First-principles data

LuRhIn5 in P4/mmm, tetragonal by r2SCAN → Vzz(Lu) -2.74 ×10²¹ V/m², EFG asymmetry parameter η at the Lu site 0.00, magnitude of the Lu quadrupole coupling constant 231 MHz, highest-frequency Lu NQR line 49.6 MHz
Pd3Pt4Cu2 in C2/m, monoclinic by r2SCAN → Vzz(Cu) -0.43 ×10²¹ V/m², EFG asymmetry parameter η at the Cu site 0.96, magnitude of the Cu quadrupole coupling constant 2.28 MHz, highest-frequency Cu NQR line 1.30 MHz
Sc4PdAgZn2 in R-3m by r2SCAN → Vzz(Zn) 0.16 ×10²¹ V/m², EFG asymmetry parameter η at the Zn site 0.00, magnitude of the Zn quadrupole coupling constant 0.483 MHz, highest-frequency Zn NQR line 0.145 MHz
C10H19N2O5P in P-1, triclinic by r²SCAN+rVV10 → Vzz(P) -3.19 ×10²¹ V/m², EFG asymmetry parameter η at the P site 0.62
Cr2Rh8Zn in C2/m, monoclinic by r2SCAN → Vzz(Cr) -0.73 ×10²¹ V/m², EFG asymmetry parameter η at the Cr site 0.51, magnitude of the Cr quadrupole coupling constant 2.66 MHz, highest-frequency Cr NQR line 1.39 MHz, Vzz(Zn) -0.60 ×10²¹ V/m², EFG asymmetry parameter η at the Zn site 0.17
RbYSe4 in P4/nbm, tetragonal by r²SCAN+rVV10 → Vzz(Rb) -3.48 ×10²¹ V/m², EFG asymmetry parameter η at the Rb site 0.00, magnitude of the Rb quadrupole coupling constant 11.2 MHz, highest-frequency Rb NQR line 5.62 MHz, Vzz(Y) 1.75 ×10²¹ V/m², EFG asymmetry parameter η at the Y site 0.00
LaB2C in Pbam, orthorhombic by r2SCAN → Vzz(La) -15.2 ×10²¹ V/m², EFG asymmetry parameter η at the La site 0.54, magnitude of the La quadrupole coupling constant 75.7 MHz, highest-frequency La NQR line 15.7 MHz, Vzz(C) 1.14 ×10²¹ V/m², EFG asymmetry parameter η at the C site 0.78
CaLaCuSe3 in Pnma, orthorhombic by r²SCAN+rVV10 → Vzz(Ca) 1.06 ×10²¹ V/m², EFG asymmetry parameter η at the Ca site 0.91, magnitude of the Ca quadrupole coupling constant 1.04 MHz, highest-frequency Ca NQR line 0.204 MHz, Vzz(La) -4.13 ×10²¹ V/m², EFG asymmetry parameter η at the La site 0.44